Calculated properties

HSE06+D3 predicts that Sb(SO4)F3 [P212121] has a volume of 14 Å³/atom.
HSE06 predicts that Mg₃SeTe₂ [Cc] has a volume of 31 Å³/atom.
r2SCAN predicts that rock-salt GdO has a largest atomic moment of 6.94 μB, a magnetisation of 0.00 T, a size of the spin polarisation at Fermi level of 0.00 % and a lead of parallel spins over the best other order of -61 meV per magnetic atom.
r2SCAN gives the (11-21) surface of Ni6Si2B [P-62m] (remark: on the NiB side of (11−21), S next to Ni, H to B and Ni) an energy of H2S's fragments side by side in r2SCAN of -2.00 eV.
r2SCAN predicts that Sc8As3Se4 [C2/m] has a formation energy of -1.6 eV/atom.
r2SCAN gives a (103)-oriented surface of CuNiZn₂ [P4/mmm] (ISPIN = 1) (remark: perhaps lowered by a distortion) a surface energy of 1.5 J/m2.
r2SCAN gives Pd₅SbSe [P4/mmm] a volume of 17 Å³/atom.
r2SCAN gives ZnTiF6 [R-3] a formation energy of -3.3 eV/atom.